Compound; Case; Functional; Remark; Result
non-crystalline Al2O3 with 7.2 surface OH groups per square nanometer; "reaction O-H* + MoCl5 → O-MoCl4* + HCl at a full inhibitor layer of FC6H4NH2 (bound by FC6H4NH2 + OH* → C6H5NF* + H2O; 3.6 per nm²), 1.11 nm² supercell"; rev-vdW-DF2//r2SCAN+rVV10; "not checked against measurements; one patch of a glass that a learned potential made; the slab has a lower form"; overall energy change of reaction from isolated reactants to isolated products 0.20 eV
bare W(110); "bis(acetylacetonato)dioxomolybdenum adsorbed on a full inhibitor layer of acetylacetone (enol) (bound by Hacac → C5H7O2* + ½ H2; 2.7 per nm²), less one molecule per cell,, 1.48 nm² cell"; r2SCAN+rVV10; -; "shortest adsorbate–surface O–W distance (O of the adsorbate, W of the surface) 2.03 Å; Δz of the precursor's Mo from the undisturbed layer's top heavy atom, positive above it -0.8 Å; net QTAIM (Bader) charge of the adsorbed species -2.07 e"
non-crystalline HfO2 with 6.7 surface OH groups per square nanometer; "reaction [CH3S]* + HfCl4 → Cl* + [CH3S]HfCl3 at a full inhibitor layer of methanethiol (bound by MeSH + OH* → CH3S* + H2O; 3.3 per nm²), less one molecule per cell,, 1.19 nm² surface unit cell, gas-phase pressure of 10 Pa"; transition-state theory on rev-vdW-DF2//r2SCAN+rVV10; "not checked against measurements; from a constrained structure, not a true saddle; in the adsorbed product the ligand only bridges to the surface; one patch of a glass that a learned potential made; the true top may be higher; with estimated vibrations"; "log₁₀ of the net reaction rate per surface site (s⁻¹) at 150 °C, side reactions ignored 2.7; log₁₀ of the net reaction rate per surface site (s⁻¹) at 250 °C, side reactions ignored 3.9; log₁₀ of the net reaction rate per surface site (s⁻¹) at 350 °C, side reactions ignored 3.7"
clean (100) facet of Cu; "MoCl5 adsorbed on a full inhibitor layer of butanethiol (bound by BuSH → C4H9S* + ½ H2; 5.9 per nm²), 1.01 nm² surface unit cell, gas-phase pressure of 10 Pa"; transition-state theory on optB88-vdW//r2SCAN+rVV10; "not checked against measurements; each molecule is taken to wait as the bound ion; the adsorbed precursor is ionized, so this holds only at about one per cell; with estimated vibrations"; base-10 logarithm of the equilibrium fractional coverage of the intact adsorbate at 400 °C, without reactions -4.0
bare Ru(0001); "reaction C7H18NSi* + H2 → SiMe3(NEt2) + H* at a full inhibitor layer of (diethylamino)trimethylsilane (bound by SiMe3(NEt2) → SiC7H18N* + ½ H2; 1.9 per nm²), 1.57 nm² cell"; RPBE//r2SCAN+rVV10; "r2SCAN+rVV10 missed its lab check on layers' densities and losses; the saddle covers only part of the step"; "transition-state energy relative to the separated reactants 0.12 eV; largest on-path barrier, referenced to a local minimum along the path 0.85 eV"
wurtzite-structure (B4) CoO(0001) with 5.7 bridging OH per nm², standing in for the native oxide of cobalt; "reaction C6H11O* + H2O → C6H12O + OH* at a full inhibitor layer of 3-hexyne (bound by hexyne + H* → C6H11*; 2.8 per nm²), 1.40 nm² supercell"; r2SCAN+rVV10; -; product-state length of the newly formed O–Co bond 1.99 Å
amorphous Ta2O5 with adsorbed O-Mo(PhEt)(PhEt·H)* (OH density 4.7 per nm²) from the addition of bis(ethylbenzene)molybdenum to O-H* with no gas-phase byproduct; reaction Mo(PhEt)(PhEt·H)* + H2 → MoH(PhEt)* + PhEt·H2, 1.27 nm² surface unit cell, gas-phase pressure of 10 Pa; transition-state theory on r2SCAN+rVV10; "not checked against measurements; a lower path may exist; a structure isn't fully relaxed; includes a rearrangement of the surface; one patch of a glass that a learned potential made; the precursor's own reaction is doubtful; the reference surface isn't in its lowest form; the saddle may be that of another motion; the slab has a lower form; the surface rearranged as it relaxed"; "log₁₀ of the net reaction rate per surface site (s⁻¹) at 150 °C, side reactions ignored -5.5; log₁₀ of the net reaction rate per surface site (s⁻¹) at 250 °C, side reactions ignored -3.5; log₁₀ of the net reaction rate per surface site (s⁻¹) at 350 °C, side reactions ignored -2.0; log₁₀ of the net reaction rate per surface site (s⁻¹) at 450 °C, side reactions ignored -1.0"
bare CoSi2(111) with the surface stacking sequence Si/Co/Si; "reaction Hf(NMe2)4 → C8H23HfN4* + H* (by C-H scission; Hf(NMe2)4 = tetrakis(dimethylamido)hafnium) at a full inhibitor layer of butanethiol (bound by BuSH → C4H9S* + H*; 3.6 per nm²), 1.10 nm² supercell"; rev-vdW-DF2//r2SCAN+rVV10; "not checked against measurements; from a constrained structure, not a true saddle"; "transition-state energy relative to the separated reactants 1.38 eV; activation barrier from the adsorbed state 2.12 eV; shift of the transition-state energy by the inhibitor, inhibited less uninhibited surface, each at its best site 3.30 eV"